PBEsol+U+V (U and V by linear response) predicts that NaNi₃O₆ (C2/m, monoclinic) (element: Ni) has a largest moment of an atom by PBEsol+U+V of 1.02 μB.